Computed values

AuSbSn [P3m1, trigonal], at a pressure of 6 GPa / DFT (r2SCAN) / volume: 23.1 Å³/atom
GeMg2PSb3Si [P1, triclinic] / optB86b-vdW / volume: 28.4 Å³/atom
Cl4CuGa [I-4, tetragonal] / DFT (r2SCAN) / electron effective mass: 0.52 m_e
AlCuGaNi [P4mm, tetragonal] / SCAN / computed band gap: 0.00 eV
MgSnTe [F-43m, cubic], fixed MgPtTe cell / DFT (r2SCAN) / density of states within about 0.2 eV of the Fermi level: 0.444 states/eV per atom / mean Fermi velocity: 8.366 10⁵ m/s / Drude plasma energy (mean over directions): 6.826 eV / resistivity times mean free path, ρλ (mean over directions): 10.39 10⁻¹⁶ Ω m²
Ti2PtPdGa2 [P-6m2], at 4 GPa / DFT (r2SCAN) / density of states within about 0.2 eV of the Fermi level: 0.569 states/eV per atom
HfNi3 [Pm-3m, cubic] / SCAN / computed band gap: 0.00 eV
ordered Hf0.25Zr0.75S2 [Pm, monoclinic] / rVV10 / hole mass (harmonic mean over directions): 0.780 m_e / shear modulus (Hill average): 19.83 GPa / Young's modulus (Hill average): 50.78 GPa / highest zone-centre vibration of the computed cell: 330.1 cm⁻¹ / energy of mixing from HfS2 and ZrS2 in the R-3m structure: 0.438 meV/atom / Poisson's ratio (Hill average): 0.280
Hg3MgS2Te2 [Pm, monoclinic], +1.6% (001) biaxial strain / SG4 / energy relative to the unstrained cell: 2.653 meV/atom / mean in-plane stress, positive in tension: 0.922 GPa
AlIn3P3Sb [Pm, monoclinic], -1.2% [100] uniaxial strain / DFT (LDA) (remark: doubtful: the gap is so narrow that the bands may be crossed or inverted) / computed smallest direct gap: 0.122 eV
CdFr2H4 [I4/mmm, tetragonal], under +3.6% shear between [001] and [110] / hybrid DFT (HSE06) / computed smallest direct gap: 2.586 eV / energy relative to the unstrained cell: 0.487 meV/atom / shear stress: 0.206 GPa
HgNa2S2Se2Si [Fmm2, orthorhombic] / hybrid DFT (HSE06) (remark: without LO-TO splitting) / highest zone-center phonon: 500 cm-1